Computed values

Within LDA, Mg₃Cd₄HgSe₈ in #6 ((010) biaxial strain, ε = +2%) is found to have a hole effective mass (harmonic mean over directions) of 0.224 m_e, a strain energy per atom of 4.584 meV per atom and a ⟨σ_∥⟩ (tension positive) of 1.494 GPa.
Within r2SCAN+D3(BJ), Hf₂TiS₆ in #12 ((001) biaxial strain, ε = +1%) is found to have a hole effective mass (harmonic mean over directions) of 0.713 m_e, a strain energy per atom of 2.149 meV per atom and a ⟨σ_∥⟩ (tension positive) of 1.753 GPa.
Within PBE, Ga₃Al₄P₄As₃ in #8 (constrained to the In₃Al₄P₄As₃ lattice) is found to have a hole effective mass (harmonic mean over directions) of 0.146 m_e.
Within PBE, Ge₃Si₃N₈ in #9 (remark: doubtful) is found to have a hole effective mass (harmonic mean over directions) of 1.512 m_e.
Within PBEsol, Li8SiGeO8 in Amm2 (+1.6% uniaxial strain along [010], other dimensions held) is found to have a hole effective mass (harmonic mean over directions) of 2.688 m_e, a strain energy per atom of 0.943 meV per atom and a uniaxial stress (+ tensile, − compressive) of 2.637 GPa.
PtP₂SnSe₆ in #5 (-1% axial strain in the [001] direction) was studied in r2SCAN+rVV10, where its hole effective mass (harmonic mean over directions) equals 2.452 m_e.
Within mBJ, HfSn3O8 in C222 (-1.5% biaxial strain in the (001) plane) (remark: doubtful) is found to have a hole effective mass (harmonic mean over directions) of 3.032 m_e.
Within PBEsol, Sc₃GaN₄ in #166 (remark: doubtful: the gap is so narrow that the bands may be inverted) is found to have a hole effective mass (harmonic mean over directions) of 0.516 m_e.
SnSi₄C₅ in #119 (+3% equibiaxial strain in (100), other strain components zero) was studied in PBEsol (remark: doubtful), where its hole effective mass (harmonic mean over directions) equals 0.510 m_e.
Within PBEsol, KRbY₂Cd₂As₄ in #8 ((001) biaxial strain, ε = +3%) is found to have a hole effective mass (harmonic mean over directions) of 0.326 m_e, a strain energy per atom of 10.54 meV per atom and a ⟨σ_∥⟩ (tension positive) of 2.079 GPa.
Within PBEsol, Mg₃ZnO₄ in #12 ((001) biaxial strain, ε = -3.6%) (remark: doubtful) is found to have a hole effective mass (harmonic mean over directions) of 1.436 m_e.
Within PBE+D3(BJ), Ag4ClI3 in P3m1 is found to have a hole effective mass (harmonic mean over directions) of 0.658 m_e.
AgHgPS₃ in #9 was studied in LDA (remark: doubtful), where its hole effective mass (harmonic mean over directions) equals 1.048 m_e.
A sheet of GeS was studied in WC, where its hole effective mass (harmonic mean over directions) equals 0.200 m_e.
BaCaTi₂O₆ in #123 was studied in PBEsol (remark: doubtful), where its hole effective mass (harmonic mean over directions) equals 1.141 m_e.
Within revPBE+D3, S in #152 is found to have a hole effective mass (harmonic mean over directions) of 0.996 m_e.